Computed values

amorphous SiO2 after drying, with 1.4 free OH/nm² and exposed, strained Si centers, Hf atom (bonded to 4 Br, and to O of the surface) of intact adsorbed HfBr4, areal coverage of 0.69 per square nanometer
functional: HSE06 ΔSCF on r2SCAN+rVV10 geometries
remark: its lab check passed, but had no case like this; one small patch, and a learned potential made the glass; the surface is metastable, as it has a lower form; its calibration, in a metal, may not carry over; at best metastable, as a reacted form is lower; less sure for a transition metal in a compound
Hf 4f7/2 binding energy (referenced to the vacuum level of the adsorbate-free surface, calibrated to one measured line): 23.22 eV

gaseous Al(tBu), name: (tert-butyl)aluminium
functional: ωB97X-D3(BJ)
net Hirshfeld charge on the Al atom: 0.21 e
sum of Hirshfeld atomic charges over the CMe₃ group: -0.21 e

wurtzite GaN (10-10) slab model (space group P63mc, 6 cation layers, no substrate), (2×1) surface cell of 33 Å², 1 H2O adsorbed per side
functional: r2SCAN+rVV10
remark: not checked against measurements
effective coordination number in cation layer 1 from the surface, averaged over both faces: 3.9
effective coordination number in cation layer 2 from the surface, averaged over both faces: 4.0
effective coordination number in cation layer 3 from the surface, averaged over both faces: 4.0

the reaction RuO4* → RuO3* + O* on Ru(0001) precovered with 5.9 NH per nm², 1.02 nm² cell
functional: rev-vdW-DF2
remark: this method missed its lab check on clean surfaces' barriers; the clean surface's value is doubtful
change in transition-state energy from the clean surface, with both energies relative to the gas: 0.54 eV

zircon-type hafnium silicate, Al dopant on a Si site (Al_{Si})
functional: HSE06
remark: not checked against measurements
zero-phonon line energy E_ZPL for capture of an electron by the defect with charge 0: 6.52 eV
reorganisation energy λ for electron capture by a centre of charge 0: 1.34 eV
mean energy of the phonons coupled to electron capture by a center of charge 0: 61 meV
lower-bound estimate of the Huang–Rhys parameter S for electron trapping in charge state 0: 22.0
classical NMP barrier (e⁻ capture, initial charge state 0): 5.02 eV
emission peak energy for radiative electron capture in charge state 0: 5.18 eV

gas-to-solid reaction forming one TaSi2(s) from TaCl5(g) and 9/2 Si2H6(g), with 5/2 SiCl2(g), 9/2 H2(g) and 9/2 SiH4(g) as by-products
functional: ωB97M(2) with measured sublimation enthalpies and rev-vdW-DF2's formation energy of the solid
remark: the same calculation in ωB97M-V missed its lab check
ΔH_r at 298 K: 0.88 eV

isolated neutral Fe–Sr atom pair, lowest-energy electronic solution found, vs. two non-interacting atoms
functional: scalar-relativistic ωB97M-V
remark: not checked against measurements
V(r = 0.25 Å): 10126.2 eV
V(r = 0.3 Å): 6716.7 eV
V(r = 0.35 Å): 4453.3 eV
V(r = 0.4 Å): 3070.9 eV
V(r = 0.45 Å): 2204.1 eV
V(r = 0.5 Å): 1616.0 eV

conversion of singlet octahedral [InF2(H2O)4]⁺ to singlet trigonal bipyramidal [InF2(H2O)3]⁺ in aqueous solution, water gained or lost referenced to the liquid
functional: LC-ωPBE-D3(BJ)/SMD//B3LYP-D4 with no outer waters
remark: not checked against measurements; a structure keeps a stray imaginary mode
change in standard Gibbs free energy at 25 °C: 23.2 kJ/mol

amorphous form of Ga2O3, O atom (bonded to 3 Ga at 1.81 to 1.90 Å), defect-free, melt-quenched sample 4
functional: HSE06 on r2SCAN geometries
remark: such values missed their lab check; a learned potential made the glass
¹⁷O quadrupole coupling constant (C_Q): 5.37 MHz

interfacial Cl in the Mo(110)/SiO2(0001) coincidence interface (crystalline SiO2, α-quartz structure, O-terminated), area per solute 1.19 nm², supercell with 17:6 surface cells, rotation angle 4.7°, in-plane strains in SiO2 of -0.9% and -4.3%
functional: r²SCAN
remark: this method missed its lab check; an idealized interface, with no sites tried inside the SiO2; the partner has distorted; the conductor would break within itself first; the fracture surfaces are metastable; the bare oxygen-rich face may have a lower form
Rice-Wang strengthening energy per solute atom (positive = strengthening, negative = embrittling), solute remaining on the Mo surface: -2.16 eV
change in work of separation per unit area (solute on the Mo fracture surface): -0.29 J m-2

non-crystalline Ga-Zn oxide of metal composition Ga:Zn = 5:1, Ga atom (bonded to 4 O; 2.27 Å from the defect) at an O vacancy (charge +2; the missing O was bonded to 3 Ga; nearest metals Ga at 2.3 Å, Ga at 2.3 Å, Ga at 2.6 Å, Ga at 2.8 Å and Ga at 3.5 Å)
functional: r²SCAN
remark: such values missed their lab check; a learned potential made the glass
C_Q (e²qQ/h) of ⁷¹Ga: 40.0 MHz
EFG asymmetry parameter η: 0.20

gas-phase reaction Sb(NH2)3 → Sb(NH2)2 + NH2
functional: a collision-limit estimate on CCSD(T)//PBE0-D3(BJ)
remark: not checked against measurements
upper limit of log10 k∞ (k∞ in s⁻¹) at 200 °C: -13.1
upper limit of log10 k∞ (k∞ in s⁻¹) at 300 °C: -7.6
upper limit of log10 k∞ (k∞ in s⁻¹) at 400 °C: -3.8

wurtzite AlN with Ca on 8.33% of the cation sites and Hf on 8.33% of the cation sites, (0001) film at +2% biaxial strain, one quasi-random Al40Ca4Hf4N48 cell
functional: LDA
remark: not checked against measurements
static relative permittivity ε_r normal to c at constant strain: 9.40
clamped static relative permittivity along the c axis: 12.30

isolated neutral C–Pd atom pair, lowest-energy electronic solution found, vs. two non-interacting atoms
functional: scalar-relativistic r2SCAN
remark: not checked against measurements
V(r = 0.45 Å): 770.2 eV
V(r = 0.5 Å): 574.6 eV
V(r = 0.6 Å): 325.6 eV
V(r = 0.7 Å): 179.5 eV
V(r = 0.8 Å): 98.42 eV
V(r = 0.9 Å): 53.90 eV

ZrO2 in the monoclinic P21/c phase with cation-site fractions of 6.25% Gd and 3.12% Ce and a compensating O-site vacancy fraction of 1.56%, zero pressure, one Zr29Gd2CeO63 SQS
functional: GGA-PBEsol
remark: not checked against measurements; 4f levels left out
calculated energy gap (counting any defect levels): 1.86 eV

reaction Cu(acac)2* → Cu(CH3C(O)CHC(CH2)O)(acac)* + H* on Al-terminated θ-CuAl2(001) precovered with 21.9 Cu per nm², 1.83 nm² cell, acac: acetylacetonate
functional: r2SCAN+rVV10//rev-vdW-DF2
remark: the same calculation in rev-vdW-DF2 missed its lab check on clean surfaces' barriers; counts from the reactant's rearranged layer; the top may be too high, as its layer is in a higher form than the reactant's; the layer is metastable
energy of the activated complex relative to the reactant in the gas phase: -3.41 eV

H elimination from adsorbed cyclo[C(CH2CH3)(SiH3)CHCHCHCH] to adsorbed cyclo[C(CH2CH3)(SiH2)CHCHCHCH] plus adsorbed H on the Si-terminated CoSi2(111) surface
functional: rev-vdW-DF2
remark: this method missed its lab check
intrinsic activation energy of the surface step, from the adsorbed reactant: 0.38 eV
energy of the activated complex relative to the reactant in the gas phase: -0.21 eV

GaAs:Be (F-43m, [Be] = 1.4×10²¹ cm⁻³, 6.25% of the Ga sublattice), periodic dopants in charge state q = 0, undoped lattice parameters from r2SCAN, w/o SOC
functional: HSE06 on r2SCAN geometries
remark: not checked against measurements
doped-to-undoped band velocity ratio at the Fermi surface, corrected for supercell band folding: 0.99
unfolded spectral weight at the Fermi wave vector k_F: 98 %
fraction of the band's weight on beryllium at the Fermi surface: 1.5 %
wavefunction weight of the undoped band on the replaced atom at k_F: 1.8 %

SiF3* on the Si-terminated hexagonal MoSi2(10-11) surface
functional: rev-vdW-DF2
remark: this method missed its lab check
formation energy relative to HF(g), SiH4(g) and H2(g): -4.43 eV

dipolar dissociation (DD) channel e⁻ + ZrF3Cl → F⁻ + [ZrF2Cl]⁺ + e⁻ (gas phase)
functional: r2SCAN-D4//ωB97X-D3(BJ)
remark: not checked against measurements
E_th (thermochemical, 0 K): 11.20 eV

IrAl (Pm-3m, no. 221), randomly located oxygen interstitial defects (O_i), defect-to-lattice-site ratio 11.8:100
functional: GGA-PBEsol
remark: a cell changed shape, which a film might not allow; not fully relaxed
root-mean-square displacement of atoms from their ideal lattice positions: 0.27 angstrom
largest principal strain against the perfect crystal at equal volume (in any cell, uncertain by up to 2 points): 3.7 %
average CN (interstitial–Al): 2
average CN (interstitial–Ir): 2

interstitial hydrogen near the interface between amorphous HfO2 and the underlying amorphous InGaZn4O7, amorphous HfO2 layer, 2.7 Å away from interface 1, bonded to 1 oxygen when the charge is +1, and to 1 gallium and 1 zinc when it is -1
functional: HSE06
remark: one site in one model; one charge is only metastable; this method missed its lab check; includes rebonding
total mass-weighted displacement, +1/0: 10.6 amu^½ Å

RhCl adsorbed on O-precovered Rh(111) with 6.0 O atoms per nm², slab cell with a surface area of 1.01 nm²
functional: rev-vdW-DF2
total net Bader charge summed over the adsorbate atoms: 0.09 e
ΔΦ (after minus before adsorption): -0.33 eV
top harmonic vibrational frequency of the adsorbed species: 287 1/cm

gas-phase reaction TiCl3(OiPr) → TiCl3 + OiPr
functional: CCSD(T)//PBE0-D3(BJ)
remark: not checked against measurements
bond dissociation enthalpy at 298 K: 422.7 kJ/mol